First-principles data

## zinc-blende ZnS (F-43m), vacancy of S, net spin 0 μB at charge 0 and 1 μB at charge -1
DFT (r2SCAN) results
remark: from an extrapolated curve; such barriers missed their lab check, and real ones can be far lower
Marcus barrier height for electron trapping at the defect with charge 0: 0.09 eV
hole capture barrier from Marcus theory (initial charge state -1): 0.98 eV

## InGaZnO4 (No. 10), substitutional Al on the Zn site paired with an In-site vacancy, cation-ordered model, 6-fold O-coordinated In site, mean neighbour distance 2.19 Å, spin moment 2 μB at charge 0 and 1 μB at charge -1
DD-r2SCAN results
remark: one charge is never the lowest (negative U); the same atoms are lower as another defect; the spin is unsure; such barriers missed their lab check, and real ones can be far lower
Marcus barrier height for electron trapping at the defect with charge 0: 0.28 eV
hole capture barrier from Marcus theory (initial charge state -1): 0.00 eV

## beta-Si3N4, substitutional Al on the Si site paired with a N-site vacancy, 3-fold Si-coordinated N site, mean distance 1.73 Å, total magnetic moment 0 μB for q = +2 and 1 μB for q = +1
DFT (r2SCAN) results
remark: a lower electronic state was found; one charge is never the lowest (negative U); the carrier changes its orbital on the way; such barriers missed their lab check, and real ones can be far lower
Marcus barrier height for electron trapping at the defect with charge +2: 0.78 eV
classical thermal barrier for hole capture from the 1D configuration-coordinate model, starting charge state +1: 0.21 eV
hole capture barrier from Marcus theory (initial charge state +1): 0.20 eV

## antiferrodistortive SrTiO3, substitutional vanadium on the Ti site, M_tot = 0 μ_B at q = +1, M_tot = 1 μ_B at q = 0
HISS results
remark: the carrier changes its orbital on the way; depends on the cell's size; may include a distortion of the host itself; such barriers missed their lab check, and real ones can be far lower
Marcus barrier height for electron trapping at the defect with charge +1: 0.14 eV
classical thermal barrier for hole capture from the 1D configuration-coordinate model, starting charge state 0: 0.12 eV
hole capture barrier from Marcus theory (initial charge state 0): 0.07 eV